## TaSiC2 [P3m1]
SevenNet-0 (machine-learned potential) results
bulk elastic modulus: 202 GPa

## ThSn2O6 [P-31m]
DFT-PBEsol results
bulk elastic modulus: 167 GPa